Computed values

With OFR2, we obtain for TiSi3C4 (R3m) an average volume per atom of 11.1 A^3/atom.
Calculations on V5Pt (No. 65) with DFT-PBEsol yield an electronic DOS in a window of about ±0.2 eV centered on the Fermi energy of 0.851 states/eV per atom, a VRH shear modulus G of 80.88 GPa, a polycrystalline Young's modulus (Hill) of 216.5 GPa, a ν_VRH of 0.339, an aggregate compressional wave velocity VP of 5.926 km/s and an isotropic aggregate VS of 2.928 km/s.
With TPSS, we obtain for Ti2TaBi (No. 123) an average volume per atom of 18.7 A^3/atom.
Calculations on CSi9 (No. 82) with DFT-HSE06 yield a calculated direct band gap of 1.727 eV.
Calculations on LiLa2CuO2S2 (No. 115) (-1.6% biaxial strain in the (100) plane) with HISS yield a calculated band gap of 3.73 eV.
With r2SCAN+rVV10+SOC, we obtain for In4GeSb2Se (No. 121) an average volume per atom of 31.9 A^3/atom.
Calculations on In4AlSb5 (No. 119) with DFT-PBEsol yield a bulk elastic modulus of 44 GPa.
Calculations on CaPt3Al2 (No. 191) with optB86b-vdW yield an average volume per atom of 17.7 A^3/atom.
With DFT-PBEsol, we obtain for ZnHgSe2 (No. 8) a formation energy per atom of -0.43 eV per atom.
Calculations on InGaBi2 (No. 156) with DFT (LDA) yield an average volume per atom of 33.6 A^3/atom.
With DFT-PBEsol, we obtain for MgZr4Ag (No. 123) a (ρλ)_ab of 10.52 10⁻¹⁶ Ω m², a c-axis resistivity scaling figure of merit (ρ0λ) of 15.21 10⁻¹⁶ Ω m², a ν_VRH of 0.323, an aggregate compressional wave velocity VP of 4.191 km/s, an isotropic aggregate VS of 2.143 km/s and an elastic Debye temperature θD of 257.6 K.
Calculations on Ga3BP4 (No. 160) with HISS yield an average volume per atom of 17.8 A^3/atom.